Calculated properties

IrRh₂V in P4/mmm; r2SCAN meta-GGA; volume: 14 A^3/atom
Fe₂CrY₂CaC₆ in Amm2, double counting: fixed, bands: r2scan, kelvin: 600; r2SCAN+DMFT at 600 K with a fixed double counting, paramagnetic; calculated paramagnetic-phase band gap from dynamical mean-field theory: 0.0 eV; max. long-lived local moment m_z (DMFT, PM phase): 1.00 μ_B; highest DMFT-calculated instantaneous local moment along the quantization axis: 2.17 μ_B